ordered W$_{0.25}$Mo$_{0.75}$N (P$\bar{6}$m2) ([0001] axis strained uniaxially by -4.5%) was studied in DFT-LDA, where its atomic volume equals 9.6 Å3/atom.